DFT results

- LaCu<sub>3</sub>Pd<sub>4</sub>O<sub>12</sub> (Im-3, cubic): r²SCAN (remark: metallic, and in good metals electrons carry most of the heat) bulk over shear modulus 3.44, longitudinal sound speed 6.27 km/s, transverse sound speed 2.87 km/s, mean sound speed 3.24 km/s, Debye temperature 437 K, minimum lattice thermal conductivity 1.4 W/(m K)
- MnPd<sub>5</sub>Pt<sub>6</sub> (Immm, orthorhombic): r²SCAN bulk modulus 217 GPa
- Ti4Ta2Ge5 (Ibam): r²SCAN interband ε2 (3 eV) 14, interband ε2 (5 eV) 14
- HfS<sub>2</sub> (R-3m, rhombohedral): r²SCAN+rVV10 shear modulus 21.2 GPa, Young's modulus 53.6 GPa, Poisson ratio 0.26, density 5.87 g/cm³, hydrostatic bulk modulus 27.8 GPa, universal anisotropy index 13 [expt.: HfS2 (P-3m1): density = 6.03 g/cm³, bulk modulus = 31.9 GPa]
- TbPdGe<sub>2</sub> (Immm, orthorhombic): r²SCAN electrons per atom (filled shells, Ge 4p) 2.8, band centre from the Fermi level (filled shells, Ge 4p) -3.35 eV
- CaNb<sub>2</sub>Rh<sub>3</sub> (P4/mmm, tetragonal): r²SCAN plasma frequency 3.37 eV, rms Fermi velocity 2.69 ×10⁵ m/s, resistivity times mean free path 13.3 ×10⁻¹⁶ Ω m², lowest plasma frequency 1.75 eV, highest plasma frequency 3.94 eV, resistivity times mean free path along best axis 10.1 ×10⁻¹⁶ Ω m²
- Na<sub>3</sub>Tl<sub>3</sub>PuBr<sub>8</sub> (R-3m, rhombohedral): r²SCAN+U energy above hull 64 meV/atom, density 5.13 g/cm³
- CaU(PO<sub>4</sub>)<sub>2</sub> (Pnma, orthorhombic): r²SCAN+U mean electron mass 10.00 electron masses
- Zr<sub>2</sub>Ti<sub>5</sub>Co<sub>2</sub>Zn (P4/mbm, tetragonal): r²SCAN net moment 0.06 μB per atom
- La5CO4 (I4/m): r²SCAN elastic constant (C16) 14.7 GPa
- TaRuSi (Ima2, orthorhombic): r²SCAN states at Fermi level with spin-orbit coupling 0.58 per eV per atom, cohesive energy with spin-orbit coupling 6.77 eV/atom
- Li<sub>6</sub>V<sub>5</sub>O<sub>12</sub> (P1, triclinic): r²SCAN+U shifted to the HSE06 gap refractive index at long wavelengths 2.60, electronic permittivity 6.77, refractive index at 589 nm 2.54, birefringence at long wavelengths 0.545, birefringence at 589 nm 1.127, onset of direct absorption at 1 per μm 1.48 eV
- C14H9O10S2Yb (P-1): r²SCAN+rVV10 electrons per atom (filled shells, Yb 5d) 1.2, band centre from the valence band top (filled shells, Yb 5d) -3.93 eV, electrons per atom (filled shells, Yb 4f) 13, band centre from the valence band top (filled shells, Yb 4f) -1.37 eV, electrons per atom (filled shells, H 1s) 0.6, band centre from the valence band top (filled shells, H 1s) -5.60 eV
- SrSn<sub>3</sub>S<sub>4</sub> (Pm, monoclinic): r²SCAN+rVV10 mean electron mass 0.31 electron masses
- Y<sub>5</sub>Pt (C2/m, monoclinic): r²SCAN mean Bader basin volume (Y) 27.8 Å³, mean Bader basin volume (Pt) 37.6 Å³
- MgZnMo<sub>2</sub>N<sub>4</sub> (P-3m1, trigonal): r²SCAN + SOC valence spin splitting 0.00 meV, valence spin splitting coefficient α 0.00 eV Å, conduction spin splitting 0.00 meV, conduction spin splitting coefficient α 0.00 eV Å
- Sr<sub>3</sub>IrGa<sub>3</sub> (C2/m, monoclinic): r²SCAN electrons per atom (filled shells, Ir 5d) 8.3, band centre from the Fermi level (filled shells, Ir 5d) -2.35 eV, electrons per atom (filled shells, Ga 4s) 1.4, band centre from the Fermi level (filled shells, Ga 4s) -6.08 eV, electrons per atom (filled shells, Ga 4p) 2.6, band centre from the Fermi level (filled shells, Ga 4p) -1.88 eV
- Y<sub>2</sub>Ti<sub>4</sub>In<sub>3</sub>C<sub>3</sub> (C2/c, monoclinic): r²SCAN nearest neighbours (Ti–C) 2.14 Å, nearest neighbours (Y–C) 2.48 Å, nearest neighbours (In–In) 2.86 Å
- Cs<sub>2</sub>HgTe<sub>2</sub> (I4/mmm, tetragonal): r²SCAN+rVV10 hole mass (in the ab plane) 1.1 m_e, hole mass (along c) 3.5 m_e
- VMo<sub>2</sub>Ir<sub>3</sub> (Pmmm, orthorhombic), 193Ir Mössbauer effect: r²SCAN mean isomer shift against Ir metal 1.13 mm/s
- CaAu<sub>6</sub>Sn (P-1, triclinic): r²SCAN field gradient Vzz (Ca) 1.36 ×10²¹ V/m², field gradient's asymmetry (Ca) 0.87, quadrupole coupling size (Ca) 1.34 MHz, highest NQR line (Ca) 0.265 MHz, field gradient Vzz (Sn) 14.8 ×10²¹ V/m², field gradient's asymmetry (Sn) 0.91
- SrIrGe<sub>2</sub> (Cmcm, orthorhombic): r²SCAN colour CIELAB (L*) 76, colour CIELAB (a*) -1, colour CIELAB (b*) 10, colour CIELAB (C*) 11
- BaMn<sub>8</sub>O<sub>16</sub> (P2/c, monoclinic): r²SCAN+U hole mass (at 7° from the normal to the bc plane) 13 m_e, hole mass (at 7° from c) 17 m_e, hole mass (along b) 17 m_e
- Y<sub>5</sub>IrCu<sub>4</sub> (P4/mmm, tetragonal), 193Ir Mössbauer effect: r²SCAN isomer shift against Ir metal (Ir) 1.64 mm/s
- CdIn2I2Br2 (C2/m): r²SCAN+rVV10 electron mass (along b) 0.41 m_e, electron mass (at 14° from a) 0.57 m_e, electron mass (at 14° from the normal to the ab plane) 1.0 m_e
- HfRu<sub>3</sub>Al<sub>2</sub> (P4/mmm, tetragonal): r²SCAN elastic constant (C11) 366 GPa, elastic constant (C12) 133 GPa, elastic constant (C13) 134 GPa, elastic constant (C33) 385 GPa, elastic constant (C44) 90.1 GPa, elastic constant (C66) 115 GPa
- MgZr<sub>9</sub>In<sub>2</sub> (P4/mmm, tetragonal): r²SCAN resistivity times mean free path along worst axis 17.3 ×10⁻¹⁶ Ω m²
- RbMnSbCl6 (P312): r²SCAN+U+rVV10 field gradient Vzz (Rb) -1.71 ×10²¹ V/m², field gradient's asymmetry (Rb) 0.00, quadrupole coupling size (Rb) 5.52 MHz, highest NQR line (Rb) 2.76 MHz, field gradient Vzz (Mn) -0.155 ×10²¹ V/m², field gradient's asymmetry (Mn) 0.00
- Sr<sub>3</sub>In(BO<sub>3</sub>)<sub>3</sub> (R-3, rhombohedral): r²SCAN shifted to the HSE06 gap refractive index at 589 nm (across c) 1.74, refractive index at 589 nm (along c) 1.76
- HfZr<sub>3</sub> (Imm2, orthorhombic): r²SCAN interband ε2 (3 eV) 18, interband ε2 (5 eV) 8.5
- RbKSc<sub>2</sub>S<sub>4</sub> (P-6m2, hexagonal): r²SCAN computed band gap 2.16 eV
- Zr<sub>5</sub>GeBi<sub>3</sub> (P6<sub>3</sub>/mcm, hexagonal): r²SCAN electrons per atom (filled shells, Bi 6s) 1.6, band centre from the Fermi level (filled shells, Bi 6s) -12.09 eV, electrons per atom (filled shells, Bi 6p) 3.5, band centre from the Fermi level (filled shells, Bi 6p) -3.91 eV